{"compound": "ordered PbS₀.₅Te₀.₅", "space_group": "C2/m", "method": "HSE06", "relative energy vs. I41/amd ordering [meV/atom]": -32.65}